Crystal, Case, Theory, Remark, Result
"model SiOCH: methylated a-SiO2, 2.8 Si-CH3 nm⁻², 1.4 OH nm⁻²", "reaction O-H* + Hf(NEtMe)4 → O-Hf(NEtMe)3* + HNEtMe (Hf(NEtMe)4 = tetrakis(ethylmethylamido)hafnium), 1.45 nm² slab cell, gas phase at 10 Pa", transition-state theory on r2SCAN+rVV10, this method missed its lab check on sticking probabilities; an upper limit; no saddle was found; one patch of a glass that a learned potential made; the slab may have a lower form, "log10 of the net rate per site in s⁻¹, ignoring competing reactions (150 °C) 4.1; log10 of the net rate per site in s⁻¹, ignoring competing reactions (250 °C) 4.1; log10 of the net rate per site in s⁻¹, ignoring competing reactions (350 °C) 4.0; log10 of the net rate per site in s⁻¹, ignoring competing reactions (450 °C) 4.0"
"amorphous Si3N4, surface groups: 4.3 NH2/nm² + 4.3 NH/nm²", "reaction Mo(CO)6 → Mo(CO)5* + CO at a full inhibitor layer of acetic acid (bound by AcOH + NH2* → C2H3O2* + NH3; 4.3 per nm²), 1.16 nm² slab cell, gas phase at 10 Pa", transition-state theory on optB88-vdW//r2SCAN+rVV10, not checked against measurements; its edge-sharing tetrahedra may be unusually reactive; one patch of a glass that a learned potential made; the slab has a lower form; with estimated vibrations, "log10 of the net rate per site in s⁻¹, ignoring competing reactions (150 °C) -14.9; log10 of the net rate per site in s⁻¹, ignoring competing reactions (250 °C) -12.1; log10 of the net rate per site in s⁻¹, ignoring competing reactions (350 °C) -10.2"
bare TiN(100), "reaction RuCp2 → C10H9Ru* + H* (by C-H scission, on the surface's metal atoms; RuCp2 = bis(cyclopentadienyl)ruthenium) at a full inhibitor layer of acetylacetone (enol) (bound by Hacac → C5H7O2* + ½ H2; 3.4 per nm²), 1.78 nm² cell, gas at 10 Pa", transition-state theory on rev-vdW-DF2//r2SCAN+rVV10, "not checked against measurements; from a constrained structure, not a true saddle; the final products' energy is unknown; with estimated vibrations", "log10 of the net rate per site in s⁻¹, ignoring competing reactions (150 °C) -61.7; log10 of the net rate per site in s⁻¹, ignoring competing reactions (250 °C) -49.8; log10 of the net rate per site in s⁻¹, ignoring competing reactions (350 °C) -41.7"
bare Ru(0001), "reaction C4H9S* + H2O → BuSH + OH* at a full inhibitor layer of butanethiol (bound by BuSH → C4H9S* + ½ H2; 5.7 per nm²), 1.57 nm² cell, gas at 10 Pa", transition-state theory on r2SCAN+rVV10, this method missed its lab check on layers' densities and losses; a higher saddle may lie on the way; the loss may only thin the layer, "log10 of the net rate per site in s⁻¹, ignoring competing reactions (150 °C) -17.6; log10 of the net rate per site in s⁻¹, ignoring competing reactions (250 °C) -12.9; log10 of the net rate per site in s⁻¹, ignoring competing reactions (350 °C) -9.7; log10 of the net rate per site in s⁻¹, ignoring competing reactions (450 °C) -7.4"
bare Mo(110) surface, "reaction Mo(CO)6 → Mo(CO)5* + CO* at a full inhibitor layer of acetylacetone (enol) (bound by Hacac → C5H7O2* + ½ H2; 3.3 per nm²), 1.54 nm² slab cell, gas phase at 10 Pa", transition-state theory on optB88-vdW//r2SCAN+rVV10, "not checked against measurements; a by-product's leaving isn't counted; from a constrained structure, not a true saddle; the product can fall back, so it assumes a further step that takes 1 s; with estimated vibrations", "log10 of the net rate per site in s⁻¹, ignoring competing reactions (150 °C) -19.5; log10 of the net rate per site in s⁻¹, ignoring competing reactions (250 °C) -18.7; log10 of the net rate per site in s⁻¹, ignoring competing reactions (350 °C) -18.1"
bare Cu(111), "reaction Hf(NMe2)4 → C8H23HfN4* + H* (by C-H scission; Hf(NMe2)4 = tetrakis(dimethylamido)hafnium) at a full inhibitor layer of ethanethiol (bound by EtSH → C2H5S* + ½ H2; 6.1 per nm²), less one molecule per cell,, 1.48 nm² cell, gas at 10 Pa", transition-state theory on rev-vdW-DF2//r2SCAN+rVV10, "not checked against measurements; a product has no bond to the surface, and might desorb; an unconfirmed saddle; assumes that the H is carried off; with estimated vibrations", "log10 of the net rate per site in s⁻¹, ignoring competing reactions (150 °C) -15.6; log10 of the net rate per site in s⁻¹, ignoring competing reactions (250 °C) -13.6; log10 of the net rate per site in s⁻¹, ignoring competing reactions (350 °C) -12.3"
a-TiO2 with a surface OH coverage of 4.1 per nm², "reaction SiMe2(NMe2)2 → SiMe2(NMe2)* + NMe2* (SiMe2(NMe2)2 = bis(dimethylamino)dimethylsilane), 1.46 nm² slab cell, gas phase at 10 Pa", transition-state theory on optB88-vdW//r2SCAN+rVV10, "r2SCAN+rVV10 missed its lab check on sticking probabilities; a lower path may exist; one patch of a glass that a learned potential made; the product can fall back, so it assumes a further step that takes 1 s; with estimated vibrations", "log10 of the net rate per site in s⁻¹, ignoring competing reactions (150 °C) -2.9; log10 of the net rate per site in s⁻¹, ignoring competing reactions (250 °C) -4.5; log10 of the net rate per site in s⁻¹, ignoring competing reactions (350 °C) -6.7; log10 of the net rate per site in s⁻¹, ignoring competing reactions (450 °C) -8.3"
disordered RuO2 adlayer on Ru(0001) with surface OH coverage of 3.8 per nm² (model of native RuOx on Ru), "reaction TiCl4 → TiCl3* + Cl*, 1.57 nm² slab cell, gas phase at 10 Pa", transition-state theory on r2SCAN+rVV10, "this method missed its lab check on sticking probabilities; a lower path may exist; a structure isn't fully relaxed; its electronic state is in doubt; one patch of a glass that a learned potential made; the product can fall back, so it assumes a further step that takes 1 s; the reference surface relaxed to a lower form", "log10 of the net rate per site in s⁻¹, ignoring competing reactions (150 °C) -8.0; log10 of the net rate per site in s⁻¹, ignoring competing reactions (250 °C) -6.4; log10 of the net rate per site in s⁻¹, ignoring competing reactions (350 °C) -5.3; log10 of the net rate per site in s⁻¹, ignoring competing reactions (450 °C) -4.6"
bare W(110) surface, "reaction [C6H5N]H* + Mo(NtBu)2(NMe2)2 → [C6H5N]Mo(NtBu)2(NMe2)* + HNMe2 (Mo(NtBu)2(NMe2)2 = bis(tert-butylimido)bis(dimethylamido)molybdenum) at a full inhibitor layer of aniline (bound by aniline → C6H6N* + ½ H2; 2.0 per nm²), 1.48 nm² slab cell, gas phase at 10 Pa", transition-state theory on r2SCAN+rVV10, "not checked against measurements; from a constrained structure, not a true saddle; with estimated vibrations", "log10 of the net rate per site in s⁻¹, ignoring competing reactions (150 °C) 2.9; log10 of the net rate per site in s⁻¹, ignoring competing reactions (250 °C) 1.1; log10 of the net rate per site in s⁻¹, ignoring competing reactions (350 °C) -0.1"
amorphous Al2O3 with 7.2 OH per nm², "reaction RuCpEt(CO)2 → Ru(C5H5)Et(CO)* + CO (RuCpEt(CO)2 = dicarbonyl(cyclopentadienyl)(ethyl)ruthenium), 1.11 nm² cell, gas at 10 Pa", transition-state theory on ωB97M-V//r2SCAN+rVV10, r2SCAN+rVV10 missed its lab check on sticking probabilities; includes a surface proton's move; one patch of a glass that a learned potential made; the slab has a lower form; with estimated vibrations, "log10 of the net rate per site in s⁻¹, ignoring competing reactions (150 °C) -14.2; log10 of the net rate per site in s⁻¹, ignoring competing reactions (250 °C) -11.8; log10 of the net rate per site in s⁻¹, ignoring competing reactions (350 °C) -10.2; log10 of the net rate per site in s⁻¹, ignoring competing reactions (450 °C) -9.0"
Si(100)-(2×1):H with one H per dimer atom, "reaction Si-H* + aniline → Si-NHPh* + H2, 1.18 nm² slab cell, gas phase at 10 Pa", transition-state theory on r2SCAN+rVV10, this method missed its lab check on sticking probabilities; a lower path may exist; with estimated vibrations, "log10 of the net rate per site in s⁻¹, ignoring competing reactions (150 °C) -17.5; log10 of the net rate per site in s⁻¹, ignoring competing reactions (250 °C) -14.3; log10 of the net rate per site in s⁻¹, ignoring competing reactions (350 °C) -12.1; log10 of the net rate per site in s⁻¹, ignoring competing reactions (450 °C) -10.5"
a-HfO2 with a surface OH coverage of 6.7 per nm², "reaction AsH3 → AsH2* + H* (with the H going to the surface's O), 1.19 nm² slab cell, gas phase at 10 Pa", transition-state theory on optB88-vdW//r2SCAN+rVV10, "r2SCAN+rVV10 missed its lab check on sticking probabilities; a by-product's leaving isn't counted; one patch of a glass that a learned potential made; other bonds change too; the product can fall back, so it assumes a further step that takes 1 s", "log10 of the net rate per site in s⁻¹, ignoring competing reactions (150 °C) -16.1; log10 of the net rate per site in s⁻¹, ignoring competing reactions (250 °C) -15.3; log10 of the net rate per site in s⁻¹, ignoring competing reactions (350 °C) -14.7; log10 of the net rate per site in s⁻¹, ignoring competing reactions (450 °C) -14.3"